revTPSS gives Ga6HfLa3Sc2 in Cmmm, orthorhombic (remark: doubtful: it includes the strain energy of another functional's geometry) a heat of formation of -0.58 eV per atom. HSE06 predicts that FrRbS3Se in Cm, monoclinic (remark: doubtful: it includes the strain energy of another functional's geometry) has a heat of formation of -0.51 eV per atom. vdW-DF-cx gives AgMoPt in I4mm, tetragonal (remark: doubtful: it includes the strain energy of another functional's geometry) a heat of formation of 0.03 eV per atom. r2SCAN gives Nb2VZn in P4/mmm a heat of formation of -0.03 eV per atom. PBEsol predicts that ordered Cs0.5K1.5S in P-4m2, tetragonal has a heat of formation of -1.05 eV per atom. rSCAN gives AlAu5Hf in P4/mmm, tetragonal (remark: doubtful: it includes the strain energy of another functional's geometry) a heat of formation of -0.31 eV per atom. PBEsol predicts that BiCaS3 in C2/m, monoclinic has a heat of formation of -0.94 eV per atom. PBEsol predicts that Ta3NbW2Ru2 in Pmm2 has a heat of formation of -0.25 eV per atom.